Simulation summary

Q: What does r2SCAN+rVV10 give for K2CdI4 [P21/m]?
A: The K 3p electron count per atom (filled states) is 6.0, the normalized first moment of the occupied K 3p projected density of states about the VBM is -12.91 eV, the Cd 4d electron count per atom (filled states) is 10, the normalized first moment of the occupied Cd 4d projected density of states about the VBM is -7.66 eV, the I 5p electron count per atom (filled states) is 5.6 and the normalized first moment of the occupied I 5p projected density of states about the VBM is -1.16 eV.

Task: estimate the DFT (r2SCAN) result for SrCaLa14 [P4/mmm].
Answer: orbital-resolved DOS at E_F for Sr 4d (eV⁻¹ per Sr atom) 0.45, orbital-resolved DOS at E_F for Ca 3d (eV⁻¹ per Ca atom) 0.38, orbital-resolved DOS at E_F for La 5d (eV⁻¹ per La atom) 0.76 and orbital-resolved DOS at E_F for La 4f (eV⁻¹ per La atom) 0.082

Q: What does r2SCAN+U+rVV10 give for FeCrO2Br2 [Pmm2]?
A: The effective electron mass in the a direction is 0.76 m_e.

Task: estimate the r2SCAN+U result for PbFeZr(PO4)3 [R3c].
Answer: largest magnetic moment from the spin density integrated over an atomic sphere 4.03 μB, average spin splitting in the highest 1 eV of occupied states 0.009 eV, average spin splitting within 1 eV above the conduction band minimum 0.00 eV and energy of the lowest competing magnetic order relative to the lowest altermagnetic order 6.1 meV per magnetic atom

Q: What does r2SCAN+rVV10 give for Cs2TaI6 [Fm-3m]?
A: The magnetization M is 0.11 μB per atom.

Task: estimate the DFT (r2SCAN) result for D023 MgAg3.
Answer: absorptive part of the interband relative permittivity at 3 eV 6.9 and absorptive part of the interband relative permittivity at 5 eV 3.4

Task: estimate the r2SCAN+rVV10 result for Cs3Pm3PaS8 [R-3m].
Answer: local magnetic moment on Pa excluding 4f moments 0.90 μB

Q: What does r2SCAN+rVV10 give for La3RuI3 [P21/m]?
A: The wavelength of the dip in reflectivity is 700 nm and the R at the reflectance dip is 25 %.